DFT results

PET-MAD-S 1.6 (machine-learned potential) predicts that Ga3AsSb2 in Imm2 has a lowest zone-centre optic mode frequency (negative when imaginary) of 65.33 cm⁻¹.
PBEsol gives Al3InP4 in P-43m (-0.5% biaxial strain parallel to (001)) a lowest zone-centre optic mode frequency (negative when imaginary) of 89.79 cm⁻¹.
r2SCAN gives Ga3AlAs4 in P3m1 a lowest zone-centre optic mode frequency (negative when imaginary) of 54.22 cm⁻¹.
PBEsol predicts that pseudocubic CdIn2Se4 (-3.6% strain along the [100] axis, no transverse cell relaxation) has a lowest zone-centre optic mode frequency (negative when imaginary) of 47.82 cm⁻¹.
revPBE predicts that SnHfO4 in Cmmm has a lowest zone-centre optic mode frequency (negative when imaginary) of 113.4 cm⁻¹.
PET-OMAD-S (machine-learned potential) predicts that CaLaLi4Ge4 in C2/m has a lowest zone-centre optic mode frequency (negative when imaginary) of 74.63 cm⁻¹.
PBE gives RbCdF3 in Pm-3m a lowest zone-centre optic mode frequency (negative when imaginary) of 56.44 cm⁻¹ and a direction-averaged optical dielectric constant of 2.388.
LDA predicts that CuAu-ordered Ga2AsSb in P-4m2 (ε_biax = +2.4% in the (001) plane, all other strains zero) has a lowest zone-centre optic mode frequency (negative when imaginary) of 64.28 cm⁻¹.
MACE-MPA-0 (machine-learned potential) gives RbVCl3 in P63/mmc (+1.5% biaxial strain parallel to (0001)) a lowest zone-centre optic mode frequency (negative when imaginary) of 21.25 cm⁻¹.
PBEsol predicts that normal spinel MgGa2O4 (ε_biax = -3% in the (001) plane, all other strains zero) has a lowest zone-centre optic mode frequency (negative when imaginary) of 128.3 cm⁻¹, a direction-averaged optical dielectric constant of 3.581, a polarization-averaged long-wavelength refractive index of 1.892 and an optical birefringence (extraordinary minus ordinary) of 0.004. In experiments on unstrained MgGa2O4 (spinel, Fd-3m), the refractive index is 1.88 (single crystal, at 600 nm, ellipsometry).
MACE-MPA-0+D3(BJ) (machine-learned potential) predicts that Zr3Si3N8 in P-6 has a lowest zone-centre optic mode frequency (negative when imaginary) of -251.4 cm⁻¹.
PBE predicts that Cu2InAlO4 in P-3m1 ([1-100] axis strained uniaxially by +2.4%) has a lowest zone-centre optic mode frequency (negative when imaginary) of 51.51 cm⁻¹.